formula & case & method & remark & isotropic ¹⁷O HFCC [MHz] & A_dip(¹⁷O) (A∥ = A_iso + 2A_dip) [MHz] & ¹⁷O quadrupolar coupling constant CQ [MHz] & spin density integrated over the atom's Voronoi cell [electrons] \\
\hline
theta-Al2O3 & hafnium–hydrogen complex (Hf_Al–H_i), charge +1, spin 1/2, on the Al site with 6 O at a mean 1.93 Å, about Cs symmetry, nucleus: O with 4 Al at 1.79 to 2.00 Å, 2.48 Å from the atom with the most spin, mean of 2 alike & DD-PBE0 on HSE06 geometries & this charge is never the stable one & -10.7 & -1.46 & -0.92 & 0.009 \\